| formula | symmetry | functional | ΔEf [eV/atom] |
|---|---|---|---|
| Ba7 Ir6 O19 | C2/m | DFT (r2SCAN) | -1.90 |
| Rb1 S4 Sc3 | P63/mmc | DFT (r2SCAN) | -2.05 |